DFT results

At the LAK on r²SCAN geometries level, an O atom (bonded to 2 Ga and 1 Zn; 3.28 Å from the defect) at interstitial H (charge +1; as a hydroxyl; nearest metals Zn at 2.4 Å, Ga at 2.5 Å, Zn at 2.7 Å, Zn at 3.3 Å and Zn at 3.3 Å) in amorphous InGaZnO4 of low density (4.75 g/cm³) (remark: such values missed their lab check; a learned potential made the glass; includes a lasting rearrangement of the glass; the sign means little, as η is near 1) shows a ¹⁷O quadrupolar coupling constant C_Q of -4.70 MHz.
At the ωB97M-V/C-PCM//B3LYP-D4 level, the rupture of the Si–N linkage of Si(OH)3–NH2 (a molecular model of silicon nitride) on reaction with the F⁻ ion in water (microsolvated by 2 extra waters, 1 mol/L etchant, associative route, not the most favorable path found) (remark: this method missed its lab check; ωB97M-V's Si-N barriers are far below those from measured etch rates) shows a ΔG‡ at 25 °C (maximum rise in G from the reactants or any prior minimum) of 35.4 kJ/mol.
At the DFT-HSE06 level, Ba replacing C (BaC) in 3C-SiC [No. 216] (charge state +4) (remark: from a small supercell, whose images affect the defect strongly) shows a Ba–Si interatomic distance (4 closest Si neighbours) of 2.70 Å and a k_stretch(Ba–Si) for the 4 nearest Si atoms of 8.3 eV/Å².
According to r²SCAN with HSE06 band edges, interstitial Cr in diamond cubic Si [Fd-3m] (with the pure elements as reservoirs) (remark: a lower state may be missing) has a formation energy with the Fermi level at midgap of 1.61 eV and a ground-state defect charge for EF − EV = Eg/2 of 1 e.
At the PBEsol on HSE06 geometries level, Cr on Ga's site in beta-Ga2O3 [C2/m] (charge +1, spin 1, on the Ga site with 6 O at a mean 2.00 Å, about Cs symmetry, nucleus: O with 1 Cr at 1.85 Å and 2 Ga at 1.89 Å, 1.85 Å from the atom with the most spin) shows a ¹⁷O Fermi contact term of 5.59 MHz, a uniaxial hyperfine constant b of the oxygen-17 nucleus (A∥ = a + 2b) of 4.68 MHz, a ¹⁷O quadrupole coupling constant of 3.52 MHz and a spin density integrated over the atom's Voronoi cell of -0.038 electrons.
At the rev-vdW-DF2 level, MoCp(CO)2(NO) adsorbed on Mo(110) precovered with 1.7 (Cp) per nm² (lateral cell area: 1.75 nm²) (remark: an adsorbed state may be short-lived; it may split as it lands) shows a shortest bond between an Mo atom of the adsorbate and an Mo atom of the surface of 2.80 Å, a d(C_ads–Mo_surf), shortest of 2.19 Å, a d(O_ads–Mo_surf), shortest of 2.09 Å, a d(N_ads–Mo_surf), shortest of 2.08 Å, a d_max(Mo-C) within the adsorbate of 2.36 Å and an adsorbate C–C bond length of 1.43 Å.
According to harmonic transition-state theory on optB88-vdW//rev-vdW-DF2, the reaction CH3CHC(O)CHCHC* + O* → CH2CHC(O)CHCHC* + OH* on Rh(211) (remark: the same calculation in rev-vdW-DF2 missed its lab check on barriers) has a log10 of the forward rate coefficient in s⁻¹ per surface site at 200 °C, for unit coverages of the reactants of 0.1, a log10 of the forward rate coefficient in s⁻¹ per surface site at 300 °C, for unit coverages of the reactants of 2.2, a log10 of the forward rate coefficient in s⁻¹ per surface site at 400 °C, for unit coverages of the reactants of 3.7 and a log10 kb (s⁻¹ per site, unit coverages) at 300 °C of -1.7.
According to PBE0-D3(BJ)//ωB97X-D3(BJ), the gas-phase dissociative electron attachment e⁻ + BBr3(PMe3) → BBr2(PMe3)⁻ + Br (remark: not checked against measurements) has a minimum energy thermochemically required for the reaction at 0 K of 3.55 eV.
According to HSE06-D3(BJ)//r²SCAN+rVV10, the etch step (*O)3Si(OH) + HF(g) → (*O)2SiF(OH) + *OH (HF breaking the Si-O back bond) on amorphous SiO2 surface bearing 1.4 free OH groups per square nanometer (at the Si atom initially coordinated to four O atoms at 1.62, 1.64, 1.64 and 1.66 Å, breaking the 1.64 Å bond, 1.45 nm² supercell) (remark: one patch of a glass that a learned potential made; one site of one small amorphous model; the surface is metastable, as it has a lower form) has a calculated initial thin-slab band gap including surface states of 6.90 eV, a slab HOMO energy vs. vacuum before the reaction step of -8.95 eV, an E_LUMO − E_vac of the slab before reaction of -2.05 eV and a calculated HOMO–LUMO gap of the thin slab with the reaction products adsorbed, including surface states of 7.02 eV.
At the HSE06 ΔSCF level, an Al atom (bonded to 4 O at 1.70 to 1.85 Å; 2.9 Å from the defect's centre; 3.1 Å into the amorphous Al2O3 from the interface) at an O vacancy with added H (charge +3; 1.9 Å into the amorphous Al2O3 from the interface) in a stack of a-Al2O3/a-SiO2 stack (remark: atoms' shifts narrowly missed their lab check; one small model of the interface; includes a wider rearrangement of the stack; atoms move off their sites; the passivant doesn't stay bonded at the defect; the frozen core made Al's shifts 12% off in test molecules) shows an Al 2p BE shift (reference: mean peak position inside the amorphous Al2O3, defect absent) of 0.92 eV.
At the DFT-r2SCAN level, Al migration by the interstitial mechanism in HfZrO4 [Pc] (an ordered alloy, path: the lowest for long-range travel along one line, charge +3) (remark: a rival form or path lies close; not checked against measurements) shows a minimum eigenvalue of ΔPij = Pij(saddle) − ⟨Pij(ground state)⟩, averaged over orientations, P being the elastic dipole tensor (positive for expansion) of -15.0 eV, an intermediate principal component of the activation elastic dipole, saddle point minus orientation-averaged ground state (positive if it expands the crystal) of -6.0 eV and a maximum eigenvalue of the elastic dipole difference P_saddle − ⟨Pgs⟩, with ⟨ ⟩ the average over orientations (positive = expansive) of 8.6 eV.
According to r²SCAN+rVV10, a surface In atom (bonded to 4 F and 3 O; 2.1 Å below the surface's top heavy atom) of In2O3(111) (bixbyite, fluorinated, F coverage 10.1 nm⁻²) (remark: one of several forms of this termination) has a shortest In–F bond length of 2.10 Å, a largest bonded In–F distance of 2.24 Å, a shortest In–O bond length of 2.12 Å and a largest bonded In–O distance of 2.28 Å.
According to HSE06-D3(BJ)//r²SCAN+rVV10, the reaction [C2H5O]* + HfCl4 → Cl* + [C2H5O]HfCl3* at a full inhibitor layer of ethanol (bound by EtOH + OH* → C2H5O* + H2O; 4.5 per nm²) on hydroxylated m-ZrO2(-111) surface (4.5 bridging OH/nm²) (slab cell with a surface area of 1.33 nm²) (remark: not checked against measurements; other bonds change too; the separated products may be too high) has a reaction energy from the separated reactants to the separated products of -0.34 eV.
According to DFT-r2SCAN, an O atom (bonded to 3 In and 1 Ga; 3.05 Å from the defect) at interstitial H (charge +1; as a hydroxyl; nearest metals Zn at 2.4 Å, In at 2.7 Å, Ga at 2.8 Å, In at 2.8 Å and Zn at 3.0 Å) in amorphous In-Ga-Zn oxide (In:Ga:Zn = 5:1:3) (remark: not checked against measurements; a learned potential made the glass; without the cell's charged background, about 0.2 eV higher per unit of positive charge; with the core hole its sign may differ) has an initial-state oxygen 1s core-electron binding energy minus its mean value in the film without defects of 0.57 eV and an initial-state ΔBE(O 1s) vs. the same atom without the defect of 0.06 eV.
According to DFT-r2SCAN, bismuth-doped 3C-SiC (F-43m) with [Bi_C] = 7.6×10²⁰ cm⁻³ (1.56% of that sublattice) (periodic arrangement of neutral dopant atoms, cell size and shape as in the undoped r2SCAN bulk) (remark: not checked against measurements) has an average linear lattice expansion if the cell were free to relax of 0.618 %, a lattice strain Δa/a0 normalised by the number of dopant atoms per unit volume of 8.17 Å3 and a calculated change in Eg due only to the lattice strain from the dopants of 0.012 eV.
At the B2GP-PLYP-D3(BJ)//ωB97X-D3(BJ) level, gaseous Hf(NEt2) (name: (diethylamido)hafnium) (remark: not checked against measurements) shows an adiabatic IP of 5.66 eV.
At the PBE0-D3(BJ)//ωB97X-D3(BJ) level, the gas-phase dissociative ionization e⁻ + SiH2(iPr) → SiH(iPr) + H⁺ + 2 e⁻ (remark: not checked against measurements) shows a minimum energy thermochemically required for the reaction at 0 K of 16.53 eV.
At the scalar-relativistic r²SCAN level, an isolated pair of neutral Ga and Sr atoms (lowest electronic state found) shows an energy spacing of the two most stable electronic configurations identified at an interatomic distance of 2.2 Å of 0.89 eV and an energy spacing of the two most stable electronic configurations identified at an interatomic distance of 2.6 Å of 0.57 eV.
According to vdW-DF2, NMe3 adsorbed on bare θ-TaN(0001), ending in Ta (molecular adsorption, coverage 1.12 nm⁻²) (remark: the same calculation in r2SCAN+rVV10 missed its lab check; the surface is metastable, as it has a lower form) has an adsorption energy (negative if bound) of -0.84 eV.
According to DFT-r2SCAN, a freestanding 1.24-nm-thick (111)-oriented thin film of NiSi2 [No. 225] (12 atomic layers, Si termination top and bottom, bulk-truncated d12(Si–Ni) = 0.78 Å, ordered Cl adatoms (8 nm⁻²) on the top face only) has a relaxed d_1,2 (top layer = 1) of 0.889 Å, a relaxed d_2,3 (top layer = 1) of 0.524 Å and a relaxed d_3,4 (top layer = 1) of 1.696 Å.
At the HSE06 on r²SCAN+rVV10 geometries level, Er-doped rocksalt AlN with 41.7% of the cation sites substituted (fully relaxed, single Al28Er20N48 SQS) (remark: not checked against measurements; 4f levels left out) shows a valence-band maximum relative to that of the wurtzite phase, aligned at the anions of 0.69 eV and a LUMO level relative to the wurtzite phase's LUMO, aligned at the anions of -0.59 eV.
According to r²SCAN-D4//ωB97X-D3(BJ), the gas-phase dissociation InMe2(NHtBu) → InMe(NHtBu) + CH3 (remark: not checked against measurements) has a 0 K bond dissociation energy of 2.44 eV.
According to LAK, a stack of monoclinic HfO2(001) between TaC(001) electrodes (remark: one small model of the interface) has a net electron gain of the electrode per interface area, Bader partitioning of -1.00 per nm².
At the scalar-relativistic r²SCAN level, an isolated pair of neutral Cr and Mn atoms (lowest electronic state found, spin-unrestricted) shows a number of excess majority-spin electrons at a distance of 0.25 Å of 1, a number of excess majority-spin electrons at a distance of 0.3 Å of 1, a number of excess majority-spin electrons at a distance of 0.35 Å of 1, a number of excess majority-spin electrons at a distance of 0.4 Å of 1, a number of excess majority-spin electrons at a distance of 0.45 Å of 1 and a number of excess majority-spin electrons at a distance of 0.5 Å of 1.
At the RPBE level, P at a Σ = 13 (31-40)[0001] symmetric tilt GB in hexagonal close-packed Ru (area per solute atom of 0.83 nm²) (remark: the same calculation in r2SCAN missed its lab check) shows a min E_seg vs. substitutional solute in bulk Ru (E_seg < 0: segregation favored) of -2.09 eV.
According to rev-vdW-DF2//r²SCAN+rVV10, the reaction Co(tfac)* + Htfac(g) → Co(tfac)2* + 0.5 H2(g) (tfac = trifluoroacetylacetonate) at the added Co atom (originally bonded to 3 Co) on Co(0001) with an adatom (1.31 nm² cell) (remark: not checked against measurements; crowded by its periodic images) has a reaction energy for uptake of the ligand of -1.85 eV.
According to HSE06 on r²SCAN geometries, an extra Ru atom in amorphous LaAlO3 (charge -1, Fermi level at mid-gap, mean over cells' lowest sites) (remark: not checked against measurements; a learned potential made the glass) has a dissolution energy with respect to a free Ru atom of -0.66 eV.
At the r²SCAN+rVV10 level, N2H4 adsorbed on chlorinated monoclinic HfO2(-111), with 2.3 terminal Cl and 6.9 bridging Cl per nm² (coverage 0.76 per nm², intact) shows an adsorption-induced deformation energy of the surface of 0.60 eV, a deformation energy of the adsorbate of 0.13 eV, an interaction term of the adsorption energy, with adsorbate and surface in their deformed geometries of -1.50 eV, a non-local van der Waals contribution to the adsorption energy of -0.24 eV, a ΔZPE of adsorption of 0.10 eV and a highest harmonic wavenumber of the adsorbate of 3534 cm⁻¹.
According to r²SCAN+rVV10, wurtzite AlN with Li on 4.17% of the cation sites and P on 4.17% of the cation sites (stress-free, one quasi-random Al44Li2P2N48 cell) has a V/N_cation of 20.64 Å3, a lattice constant ratio (c/a) of 1.603 and a ⟨u⟩ of 0.3817.
At the transition-state theory on r²SCAN+rVV10 (no better than guessing on published processes) level, the initial uptake of (ethylcyclopentadienyl)(pyrrolyl)ruthenium with no inhibitor on bare Cu(111) vs. methylated a-SiO2 as a SiOCH model (2.8 nm⁻² Si-CH3, 1.4 nm⁻² OH) (P_prec = 10 Pa) (remark: this method missed its lab check on sticking probabilities; first steps on ideal surfaces, not a film's selectivity; one patch of a glass that a learned potential made; the limits are for a further step that takes 1 s or no time; the slab may have a lower form; this approach missed its lab check on selectivity; uptake on Cu(111) may be too high) shows a lower bound on log10 of the ratio of uptake rates, Cu(111) to SiOCH, at 250 °C of 8.4 and an upper limit of log10 of the uptake rate on Cu(111) over that on SiOCH at 250 °C of 11.4.
According to DD-RSH-CAM, the C interstitial (C_i) in In4AsP3 [No. 215] (chemically ordered alloy) (remark: a charge may not be stable; a lower state may be missing; this method missed its lab check) has a (+/2+) thermodynamic transition level above the valence band edge of 0.29 eV and a (+/2+) thermodynamic transition level below the conduction band edge of 0.88 eV.
At the DFT-HSE06 level, a Si dangling bond (backed by three O) near the interface of nitrided SiO2 on Si(110) (6.1 Å into the amorphous SiO2 from interface 1) (remark: one site in one model; this method missed its lab check) shows an ε(+1/0) − E_VBM, Si of 0.36 eV.